First-principles data

CaF2-type PtGa2, Co on the Pt site, 1-in-8 replacement by r2SCAN+rVV10 (remark: doubtful: it includes the strain energy of another functional's geometry) -> substitution energy E_sub 1.50 eV
Sb4SnGe7 (P2) by PBEsol -> density ρ 6.902 g/cc, average distance from each atom to its closest neighbor 2.761 Å, length of lattice vector a 3.019 Å, unit-cell parameter b 23.53 Å, c lattice constant 4.058 Å, β (conventional cell) 111.6 degrees
diamond cubic silicon by LDA -> vL (polycrystal) 8.641 km s⁻¹, vt (polycrystal) 5.125 km s⁻¹, elastic Debye temperature θD 622.6 K [experimental value: longitudinal speed of sound = 8.43 km/s (approximate), transverse speed of sound = 5.34 km/s, Debye temperature = 636 K (calorimetric, near 0 K, from T^3 law)]
LiBiO3 (lithium bismuthate) (R-3c, No. 167), (11-20) face, 8.2-Å-thick slab by PBEsol -> CBM depth below vacuum 7.34 eV
Ir2Al9 (P21/c), (001) surface, 4.4 Å film by RPBE -> near-Fermi-level density of states (DOS, window half-width ≈ 0.2 eV) 0.498 states/eV per atom
Pb3SO6 (P21/m), sheet, 1 layer by optB88-vdW (remark: doubtful: it includes the strain energy of another functional's geometry) -> ΔEf -1.33 eV/atom
Hf1 O4 V1 (Cmmm, No. 65), (100) face, 6.5-Å-thick slab by LDA -> magnetization M 0.17 μB per atom
WReSe4 (Cm), sheet, 1 layer by optB88-vdW -> near-Fermi-level density of states (DOS, window half-width ≈ 0.2 eV) 0.438 states/eV per atom
Ca1 H8 Mg3 (Immm, No. 71) by PBE -> atomic volume 11.2 Å^3/atom
SrCl2 (strontium chloride) (Pnnm, No. 58), (100) face, 6.6-Å-thick slab by HSE06@PBE -> IP 8.47 eV
Sc2O3 (C2/m), (100) surface, 22.5 Å film by rev-vdW-DF2 -> IP 6.77 eV
ordered Sc0.75Al0.25N (P21/m, No. 11), (010) face, 6.2-Å-thick slab by PBEsol -> CBM depth below vacuum 2.59 eV
rock-salt hafnium nitride (Fm-3m, No. 225), (001) face, 11.2-Å-thick slab by PBE (remark: doubtful: it includes the strain energy of another functional's geometry) -> surface energy per unit area 1.44 J m⁻²
Ba2 O6 Ti1 Zr1 (Fm-3m, No. 225), neutral missing Ba atom, 40 atoms/cell by LAK (remark: doubtful: the moment doesn't fit the electron count, so bands are partly filled on this k-mesh) -> total spin magnetic moment of the cell 0.676 Bohr magnetons, highest spin moment of any atom 0.033 Bohr magnetons
ordered Mg0.2Zn0.8O (Imm2, No. 44) by r2SCAN -> electron band mass 0.23 mₑ
Ge1 O2 Zn1, 2D slab by AM05 (remark: doubtful) -> IP 4.69 eV
TiAl (titanium aluminide) (P-3m1, No. 164), (10-10) face, 10.2-Å-thick slab by PBEsol (remark: doubtful: it includes the strain energy of another functional's geometry) -> surface energy per unit area 1.63 J m⁻²
α′-gallium(III) sulfide (Cc, No. 9), (010) face, 6.4-Å-thick slab by HSE06@PBE -> IP 6.76 eV
Al3 As2 Ga1 P2 (R3m, No. 160) by PET-OMat-S (machine-learned potential) (remark: doubtful: the cell and its end members may not have kept one structure) -> alloy formation enthalpy from the R3m parent compounds Al2PAs and Ga2PAs 4.452 meV atom⁻¹
La1 Ni2 Si1 Sn1 (I4mm, No. 107), Ga on the Si site, 1-in-5 replacement by PBEsol (remark: doubtful: it includes the strain energy of another functional's geometry) -> substitution energy E_sub 0.52 eV
Lu3ScAu4Sn4 (P-43m) by HSE06 -> calculated electronic band gap 0.18 eV
zinc-blende AlAs (F-43m), Te substituting for As, 1 in 16 by r2SCAN -> calculated largest gap near EF 1.618 eV, calculated energy separation between the highest filled and lowest empty states 0.000 eV [experimental value: undoped AlAs (F-43m): band gap = 2.17 eV (298 K)]
NiSi2 (Fm-3m), (110) surface, 5.8 Å film by PBE -> surface energy per unit area 1.25 J m⁻²
ordered Ta0.5Nb0.5N (P-6m2, No. 187) by PBEsol -> lowest ω_opt(Γ) (< 0 if imaginary) 150.2 cm^-1
calcite (calcium carbonate), neutral missing Ca atom, 40 atoms/cell by PBEsol -> total spin magnetic moment of the cell 2 Bohr magnetons, highest spin moment of any atom 0.089 Bohr magnetons
NbSe2 (niobium diselenide), P on the Se site in a sheet, doped with 12.5% phosphorus, biaxially strained in-plane by +0.5% by r2SCAN -> workfunction 5.21 eV
As2 Ba1 Cu2 (I4/mmm, No. 139) by PBEsol -> near-Fermi-level density of states (DOS, window half-width ≈ 0.2 eV) 0.442 states/eV per atom
LaRu2P2 (I4/mmm), (101) surface, 7.5 Å film by PBE+rVV10L (remark: doubtful: it includes the strain energy of another functional's geometry) -> surface energy per unit area 1.77 J m⁻²
β-H2NiO2, 2D slab, layer count 1 by rev-vdW-DF2 -> electron band mass 0.72 mₑ
ordered W0.5Mo0.5Se2 (Pmma, No. 51) by PBE+D3(BJ) -> atomic volume 19.8 Å^3/atom
Pt1 S2 Se2 Sn1 (P2/m, No. 10), 2D slab, layer count 1 by PBE+D3(BJ) -> IP 5.95 eV
ordered Cs1.5K0.5Se3 (Cm, No. 8) by PET-MAD-S 1.6 (machine-learned potential) -> ΔEf -0.98 eV/atom